First-principles data

1. CoPd2Au2Cu [Pm], +1% biaxial strain in the (001) plane: DFT-PBE spin polarization P close to the Fermi level -58.97 %, maximum spin magnetic moment on a single atom 1.980 Bohr magnetons, strain-induced change in total energy 2.192 meV per atom, mean in-plane stress σ_∥ (positive = tensile) 2.337 GPa
2. strontium zirconium tin oxide (Sr₂ZrSnO₆) [P4/mmm, #123], constrained to the Ba₂ZrSnO₆ lattice: HSE06@PBE computed E_g^dir 5.291 eV